DFT results

an adatom of Pt on free-standing monolayer GaS by HSE06 hybrid DFT (remark: such sites, shapes and spins missed their lab check) => height of the Pt atom above the sheet's outer atomic plane (charge 0) 0.29 Å, Bader charge of the Pt atom (charge 0) -0.27 e, net spin moment (charge -1) 1 μB, distance from the Pt atom to its nearest neighbour, S (charge -1) 2.26 Å, height of the Pt atom above the sheet's outer atomic plane (charge -1) 0.25 Å, Bader charge of the Pt atom (charge -1) -0.28 e